Simulation summary

Compound; Symmetry; Case; Theory; Bulk modulus [GPa]
BaCa3O4; Pm-3m, #221; -; PBEsol+D3; 104
NaHgF3; R3c, #161; -; GGA-PBEsol; 46
SnSe3; P4/nmm; -; HSE06 hybrid DFT; 34
Co2SiGe; P21; on the lattice of Ru2SiGe; r2SCAN meta-GGA; 31